Fe2Pt3Ni3 (space group Pmm2); PET-OMat-S (machine-learned potential); shear modulus (VRH average) 85.12 GPa; modulus of elasticity (Hill average) 213.4 GPa; VRH Poisson's ratio 0.254; longitudinal sound speed in the polycrystalline material 4.317 km s⁻¹; transverse elastic wave velocity in the polycrystal 2.481 km s⁻¹; Debye temperature ΘD from the average sound velocity 347.9 K